Calculations on a calcium dopant on a hafnium site in baddeleyite-type hafnia (charge -1, spin 1/2, about C1 symmetry, nucleus: O with 3 Hf at 2.04 to 2.19 Å, 2.74 Å from the atom with the most spin) with PBEsol on HSE06 geometries (remark: this charge is never the stable one) yield an isotropic hyperfine parameter a for ¹⁷O of -6.08 MHz, an anisotropic part b of the ¹⁷O hyperfine interaction (A∥ = a_iso + 2b) of -10.5 MHz and a spin density integrated over the atom's Voronoi cell of 0.067 electrons. Calculations on the nickel interstitial in sapphire (aluminum oxide) (charge +2, spin 1, about S6 symmetry, nucleus: O with 4 Al at 1.85 to 1.99 Å, 4.62 Å from the atom with the most spin, mean of 6 alike) with HSE yield an isotropic hyperfine parameter a for ¹⁷O of -0.61 MHz, an anisotropic part b of the ¹⁷O hyperfine interaction (A∥ = a_iso + 2b) of -0.25 MHz, a CQ(¹⁷O) of 2.42 MHz, an asymmetry parameter η of 0.54, a spin density integrated over the atom's Voronoi cell of 0.002 electrons and a Np↑ − Np↓ in the atom's PAW sphere of 0.001 electrons.